DFT results

Calculations on As substituting for Si at the coincidence interface of C54 TiSi2(001) with N-terminated wurtzite AlN(000-1) (substituting for Si 2.9 Å from the interface plane, one solute atom per 0.79 nm², matched at 4:9 surface cells, rotated by 0.1°, AlN strained by 2.5% and 1.9%, with a the shortest axis and c the longest) with r2SCAN (remark: not checked against measurements; an idealized interface, with no sites tried inside the AlN) yield an energy change on moving the solute from a substitutional site in bulk TiSi<sub>2</sub> to the segregation site of -0.13 eV.

With r2SCAN, we obtain for S substituting for Si at the coincidence interface of C54 TiSi2(001) with N-terminated TiN(111) (substituting on the most compressed Si site, one solute atom per 1.38 nm², matched at 7:19 surface cells, rotated by 4.2°, TiN strained by -3.1% and -3.6%, with a the shortest axis and c the longest) (remark: not checked against measurements; an idealized interface, with no sites tried inside the TiN; the solute relaxes over 1 Å off that site) an energy change on moving the solute from a substitutional site in bulk TiSi<sub>2</sub> to the segregation site of 0.66 eV.

With r2SCAN, we obtain for Mo replacing Ti at the coherent interface between C54-TiSi<sub>2</sub>(001) and O-terminated α-quartz SiO<sub>2</sub>(0001) (substituting on the most open Ti site, one solute atom per 0.59 nm², matched at 1:1 surface cells, rotated by 0.1°, SiO2 strained by -2.9% and -3.4%, with a the shortest axis and c the longest) (remark: not checked against measurements; an idealized interface, with no sites tried inside the SiO2) an energy change on moving the solute from a substitutional site in bulk TiSi<sub>2</sub> to the segregation site of 0.47 eV.